r2SCAN meta-GGA run on Mg₂Be₃STe₄ (No. 160) finished: effective mass of electrons = 0.32 m_0